{"formula": "Zr dopant at the coincidence-site-lattice interface between Mo(110) and two stacked graphene sheets", "case": "one solute atom per 1.12 nm², matched at 16:22 surface cells, rotated by 6.2°, graphene strained by -0.1% and -2.6%", "xc": "r2SCAN+rVV10", "remark": "not checked against measurements; an idealized interface, with no sites tried inside the graphene", "free-surface segregation energy from a substitutional site in bulk Mo (negative if bound) (solute on the Mo fracture surface) [eV]": -1.14}
{"formula": "surface obtained by adding 4.8 N atoms per nm² to bare Mo(110)", "case": "recoil ejection of N from the surface, individual trajectory of nitrogen recoiling perpendicularly outward from the very top of the slab, initial kinetic energy 7.613 eV, 3 N–Mo bonds to the surface, 0 K, 0.84 nm² cell", "xc": "r2SCAN molecular dynamics", "magnetic moment within the N's atomic spheres (at 5.48 fs) [μB]": 0.00, "magnetic moment within the N's atomic spheres (at 12.61 fs) [μB]": 0.00, "magnetic moment within the N's atomic spheres (at 23.8 fs) [μB]": 1.54, "magnetic moment within the N's atomic spheres (at 39.74 fs) [μB]": 1.76, "magnetic moment within the N's atomic spheres (at 59.39 fs) [μB]": 1.86}
{"formula": "MgO(100) (clean surface)", "case": "C atom (in C5HF6O2; bonded to 3 F and C; one of 2 alike) of reacted hexafluoroacetylacetone (enol) (split into C5HF6O2 (on Mg) and H (on O)), θ = 0.71 nm⁻²", "xc": "r2SCAN on r2SCAN+rVV10 geometries", "remark": "other products may be lower; less sure, as electrons probably drifted into a level that the hole pulls down", "Bader charge of C (with the core hole, counting its charge) [e]": 0.90, "adsorbate's gain of Bader electrons with the core hole (which overstates the charge transfer)": 0.17}
{"formula": "the aqueous oxidation of the Ge-Si bond of Ge(OH)2-Si on an edge of a ten-atom cage cut from silicon and capped with H, as on a (100) face, with Si elsewhere (a cluster model of SiGe) by peracetic acid", "case": "3 further explicit waters, etchant at 1 mol/L, multistep oxidation", "xc": "r2SCAN-D4/SMD//B3LYP-D4", "remark": "this method missed its lab check; the change with temperature is unreliable; ωB97M-V's barriers for Ge and SiGe are far above those from measured etch rates", "log10 of the Eyring rate per bond in s⁻¹ (80 °C, 1 mol/L of etchant)": -1.5}
{"formula": "amorphous In-Zn-O with In:Zn = 1:5", "case": "Zn atom (bonded to 4 O; 3.56 Å from the defect) at an O vacancy (charge 0; the missing O was bonded to 2 In and 2 Zn; nearest metals Zn at 1.7 Å, In at 1.9 Å, In at 2.3 Å, Zn at 2.3 Å and Zn at 2.9 Å)", "xc": "r2SCAN meta-GGA", "remark": "not checked against measurements; a learned potential made the glass; it may ionize in a larger cell; with the core hole its sign may differ", "initial-state Zn 1s binding-energy shift (relative to its element's mean in the defect-free film) [eV]": -0.12, "initial-state Zn 1s binding-energy shift (relative to the same atom without the defect) [eV]": -0.05}
{"formula": "the reaction NH2* → NH* + H* on Si/Ti-terminated Ti5Si3(0001)", "xc": "harmonic transition-state theory on RPBE//rev-vdW-DF2", "remark": "the program warned about an electronic state", "log10 of the forward rate constant in s⁻¹ (200 °C)": 9.0, "log10 of the forward rate constant in s⁻¹ (300 °C)": 9.6, "log10 of the forward rate constant in s⁻¹ (400 °C)": 10.1, "log10 of the backward rate constant in s⁻¹ (300 °C, per site at unit coverages)": -5.4}
{"formula": "Re (rhenium)", "sg": "P6_3/mmc", "case": "free-standing 0.77 nm diameter [10-10] nanowire, periodic cell containing 15 atoms", "xc": "r2SCAN meta-GGA", "density of states at the Fermi level [states/(eV atom)]": 0.828}
{"formula": "amorphous In-Ga oxide (In:Ga = 1:5)", "case": "O atom (neighbours Ga at 1.84 Å (which has 4 O), Ga at 1.98 Å (3 O), In at 2.22 Å (6 O); 3.14 Å from the defect) at an O vacancy (charge 0; the missing O was bonded to 1 In and 2 Ga; nearest metals In at 1.8 Å, Ga at 1.8 Å, Ga at 3.0 Å, Ga at 3.1 Å and Ga at 3.5 Å)", "xc": "r2SCAN ΔSCF", "remark": "not checked against measurements; a learned potential made the glass", "core-level O 1s binding-energy shift (relative to its element's mean in the defect-free film) [eV]": -0.35}
{"formula": "TiB2", "sg": "P6/mmm", "case": "F migration by the interstitial mechanism, in the slowest direction, along [001]", "xc": "r2SCAN + harmonic transition-state theory", "remark": "not checked against measurements; most of the impurity would be trapped at vacancies, so a measured diffusivity would be lower", "log10 of the diffusivity in m²/s (100 °C)": -37.5, "log10 of the diffusivity in m²/s (400 °C)": -23.3, "log10 of the diffusivity in m²/s (800 °C)": -16.7, "activation energy of diffusion (Arrhenius slope at 400 °C) [eV]": 2.35, "log10 of the diffusion prefactor D0 in m²/s (400 °C)": -5.7}
{"formula": "bare Cu(111)", "case": "band of the C-H stretch of CH bonded to two C (one mode per cell) at the reacting site after the step RuCp2 → Ru(C5H5)* + C5H5*, 0.9 nm² cell", "xc": "DFT (PBEsol)", "remark": "not checked against measurements; the product may have lower forms", "infrared intensity (per cell, field normal to the surface) [km/mol]": 0.1}
{"formula": "CaMgSi2O6 with an amorphous structure", "case": "reaction Mg-O + NH3 → Mg-NH2 + H-O of one molecule with one Mg-O bond, a 1.97-Å bond chosen so that the product is low in energy, with 4 O on the attacked Mg and 1 Si plus 2 Mg on the leaving O at 112° and 125° to the bond", "xc": "r2SCAN+rVV10", "remark": "barely checked against measurements; a learned potential made the glass; other bonds change too; probably about 0.2 eV too low, to judge by coupled cluster on molecules; the search is unsure in glasses with a metal; includes the molecule's move from another atom, where it may react more easily; the attacked bond doesn't fully break", "activation barrier (from the molecule's lowest state beside the bond) [eV]": 1.49}
{"formula": "Zr(NEtMe)4 adsorbed on 4H-SiC(0001), with one H on each top Si atom", "case": "non-dissociative adsorption, θ = 0.64 nm⁻²", "xc": "r2SCAN+rVV10", "deformation energy of the surface [eV]": 0.00, "deformation energy of the adsorbate [eV]": 0.01, "interaction energy of the deformed adsorbate and surface [eV]": -0.61, "nonlocal dispersion term of the adsorption energy [eV]": -0.54}